mullite-type Bi2Ga4O9 was studied in HSE06 hybrid DFT, where its formation energy equals -1.70 eV/atom.
Ag2CrO4 (Pnma) was studied in vdW-DF-cx, where its formation energy equals -1.10 eV/atom. In the lab, it shows a formation enthalpy of -712 kJ/mol (298 K).
Within r²SCAN+D4, rubidium metaborate (R-3c) is found to have a formation energy of -2.45 eV/atom. Measurements on it find a formation enthalpy of -971 kJ/mol (298 K).
Cu2O5S2Sc2Sr3 (I4/mmm) was studied in DFT (PBEsol), where its formation energy equals -2.48 eV/atom.